Calculated properties

1. zincblende GeSi, point defect C_Si, modeled as ordered, uncharged defects at 1E20/cm³: HSE06 (partly with r2SCAN force constants) + T-matrix and Boltzmann transport (remark: the same calculation in r2SCAN missed its lab check; the real, disordered material conducts heat much less well) κL reduction at 300 K 30 %, increase in inverse thermal conductivity at 300 K 3.2 m K/kW
2. 4H-SiC (space group P63mc), F on C's site, 4H polytype, hexagonal (h) C site, charge -1, F relaxed off the site, no free-carrier scattering, 1e20 defects/cm³, averaged over directions: PBEsol (partly with r2SCAN force constants) + T-matrix and Boltzmann transport (remark: the same calculation in r2SCAN missed its lab check on dopants that give free carriers; the defect's scattering is probably a little low; from a small supercell, whose images affect the defect strongly) κL reduction at 300 K 66 %, increase in inverse thermal conductivity at 300 K 4.5 m K/kW
3. wurtzite ZnO (space group P63mc), Li on Zn's site, charge -1, no free-carrier scattering, 1e20 defects/cm³, averaged over directions: PBEsol (partly with r2SCAN force constants) + T-matrix and Boltzmann transport (remark: the same calculation in r2SCAN missed its lab check on dopants that give free carriers; the defect's scattering is probably a little low) κL reduction at 300 K 18 %, increase in inverse thermal conductivity at 300 K 4.6 m K/kW
4. β-Si3N4 (space group P63/m), interstitial B, charge +1, no free-carrier scattering, 1e20 defects/cm³, averaged over directions: PBEsol (partly with r2SCAN force constants) + T-matrix and Boltzmann transport (remark: the same calculation in r2SCAN missed its lab check on dopants that give free carriers; the defect's scattering is probably a little low; this method makes the pure crystal's conductivity far too high; a defect's relative effect may be much too large) κL reduction at 300 K 48 %